Calculated properties

TASK run on interstitial O near the interface of amorphous SiO2 on amorphous InGaZnO4, 4.7 Å into the amorphous InGaZnO4 from interface 1, bonded to 1 Ga + 1 In + 1 O at charge +2, bonded to 2 Ga + 2 In at charge -2 (remark: one site in one model; the defect moves or rebonds away from this site; its depth differs with its charge; the same calculation in HSE06 missed its lab check) finished: effective correlation energy U (charge +1) = 0.01 eV
TASK run on interstitial H near the SiO2/Si0.5Ge0.5(001) interface, with Si0.5Ge0.5 strained to match Si, amorphous SiO2 layer, 0.9 Å away from interface 2, bonded to 1 oxygen when the charge is +1 and to 1 silicon when it is -1 (remark: one site in one model; its rebonding leaves an atom further out short of a bond; the same calculation in HSE06 missed its lab check) finished: effective correlation energy U (charge 0) = 0.45 eV
TASK run on oxygen vacancy (V_O) in the vicinity of the β-Ga2O3(-201)/amorphous SiO2 interface, 2.9 Å from interface 1 on the β-Ga2O3 side, 4-fold Ga-coordinated site (remark: one site in one model; the same calculation in HSE06 missed its lab check) finished: effective correlation energy U (charge 0) = 1.90 eV
HISS run on near-interface Ge vacancy in HfO2/Ge(001), in Ge, d = 7.5 Å from interface 1 (top Ge(001) face/HfO2), site CN = 4 (Ge) (remark: one site in one model; not converged with the cell's size; the same calculation in HSE06 missed its lab check) finished: effective correlation energy U (charge -2) = 0.35 eV
TASK run on O vacancy near the monoclinic-ZrO2(001)/amorphous-SiO2 interface, monoclinic ZrO2, 0.5 Å from interface 2, Si CN = 1, Zr CN = 2 (remark: one site in one model; a nearby site is lower; a lower state of another sort isn't counted; the same calculation in HSE06 missed its lab check) finished: effective correlation energy U (charge +1) = -1.19 eV
HISS run on Si_C near the SiO2/4H-SiC polar-face interfaces (model 3), C-terminated (000-1) 4H-SiC/SiO2 interface 2, site 3.0 Å from it on the 4H-SiC side, bonded to 4 Si (remark: one site in one model; the same calculation in HSE06 missed its lab check) finished: effective correlation energy U (charge +1) = 0.67 eV, effective correlation energy U (charge 0) = 2.93 eV
r2SCAN meta-GGA run on near-interface O vacancy in Al2SiO5/GaN(0001), at 3.3 Å from interface 1 into amorphous Al2SiO5 (GaN (0001), Ga face, against Al2SiO5), site bonded to 2 Al plus 1 Si (remark: one site in one model; includes a wider rearrangement of the stack; not converged with the cell's size; a lower structure may be missing; the same calculation in HSE06 missed its lab check) finished: effective correlation energy U (charge +1) = -2.52 eV
HISS run on interstitial oxygen near the interface between amorphous ZrO2 and the underlying amorphous Al2O3, interface 1, depth 0.9 Å into a-Al2O3, CN(Al) = 2 and CN(Zr) = 1 for charge +2, CN(Al) = 3 for charge -2 (remark: one site in one model; the defect moves or rebonds away from this site; not converged with the cell's size; its depth differs with its charge; the same calculation in HSE06 missed its lab check) finished: effective correlation energy U (charge 0) = 2.43 eV, effective correlation energy U (charge -1) = -2.31 eV
HISS run on O vacancy near the SiO2/Al0.25Ga0.75N interface, polar faces of Al0.25Ga0.75N, amorphous SiO2 on Al0.25Ga0.75N(000-1) (N face), interface no. 2, 1.4 Å from the interface into the SiO2, site with 2 Si nearest neighbours (remark: one site in one model; not converged with the cell's size; the same calculation in HSE06 missed its lab check) finished: effective correlation energy U (charge +1) = -1.21 eV
TASK run on interstitial H in the HfSiO4/Si(001) interface region, 0.1 Å into the Si from interface 2, the lower (001) face of Si against HfSiO4, bonded to 1 O at charge +1, bonded to 1 Si at charge -1 (remark: one site in one model; its rebonding leaves an atom further out short of a bond; the same calculation in HSE06 missed its lab check) finished: effective correlation energy U (charge 0) = -0.27 eV
HISS run on S on Si's site near the interface of pseudomorphic Si0.75Ge0.25 on Si(001), d = 2.1 Å into Si from interface 1, 4 bonded Si neighbours (remark: one site in one model; the same calculation in HSE06 missed its lab check) finished: effective correlation energy U (charge +1) = 0.68 eV
TASK run on vacant Ga site near the interface of pseudomorphic In0.5Ga0.5As on InP(001), in In0.5Ga0.5As, 5.2 Å from interface 1, bonded to 4 As atoms (remark: one site in one model; the defect moves or rebonds away from this site; a broken-symmetry spin state; the same calculation in HSE06 missed its lab check) finished: effective correlation energy U (charge -1) = 0.00 eV